Calculated properties

optB88-vdW//r2SCAN+rVV10 gives (1,3-cyclohexadiene)(p-cymene)ruthenium adsorbed on a full inhibitor layer of acetylacetone (enol) (bound by Hacac → C5H7O2* + ½ H2; 3.4 per nm²), less one molecule per cell, on bare TiN(100) (1.78 nm² cell) (remark: not checked against measurements; its electronic state is in doubt) a molecular adsorption energy (negative if bound) of -0.84 eV. transition-state theory on r2SCAN+rVV10 gives the reaction Si-H* + RuCp2 → Si-Ru(C5H5)* + CpH (RuCp2 = bis(cyclopentadienyl)ruthenium) on SiO2(101) (α-cristobalite, 4.9 Si-H/nm²) (10 Pa gas pressure, 1.63 nm² cell) (remark: this method missed its lab check on sticking probabilities) a Arrhenius activation energy of the reaction from the adsorbed state (250 °C) of 2.38 eV, a log10 of the prefactor of the reaction from the adsorbed state in s⁻¹ (250 °C) of 13.5, a log10 of the rate constant of the reaction from the adsorbed state in s⁻¹ (250 °C) of -9.4, a log10 of the reverse rate constant in s⁻¹ (250 °C) of 11.4 and a log10 of the reaction probability per collision (250 °C) of -22.9. transition-state theory on rev-vdW-DF2//r2SCAN+rVV10 gives the reaction O-H* + Hf(NMe2)4 → O-Hf(NMe2)3* + HNMe2 (Hf(NMe2)4 = tetrakis(dimethylamido)hafnium) at a full inhibitor layer of butanoic acid (bound by nPrCOOH + OH* → C4H7O2* + H2O; 5.0 per nm²), less one molecule per cell, on amorphous HfO2 with 6.7 OH per 100 Å² of surface (10 Pa gas pressure, 1.19 nm² cell) (remark: not checked against measurements; a surface atom is drawn up, over an unknown barrier; an unconfirmed saddle; one patch of a glass that a learned potential made; the top may be a constrained point on the way into the layer; with estimated vibrations) a log10 of the net rate per site in s⁻¹, ignoring competing reactions (150 °C) of -14.1, a log10 of the net rate per site in s⁻¹, ignoring competing reactions (250 °C) of -12.6 and a log10 of the net rate per site in s⁻¹, ignoring competing reactions (350 °C) of -11.5. transition-state theory on r2SCAN+rVV10 predicts that the reaction C4H7O2* → C4H7O* + O* at a full inhibitor layer of butanoic acid (bound by nPrCOOH → C4H7O2* + ½ H2; 6.1 per nm²) on bare Cu(111) (1.48 nm² cell) (remark: this method missed its lab check on layers' densities and losses; faster ways of decomposing weren't searched; the product can fall back, so it assumes a further step that takes 1 s; the products may lie far above their lowest places; with estimated vibrations) has a log10 of the net rate per site in s⁻¹, ignoring competing reactions (150 °C) of -20.3, a log10 of the net rate per site in s⁻¹, ignoring competing reactions (250 °C) of -16.4, a log10 of the net rate per site in s⁻¹, ignoring competing reactions (350 °C) of -13.8 and a log10 of the net rate per site in s⁻¹, ignoring competing reactions (450 °C) of -12.0.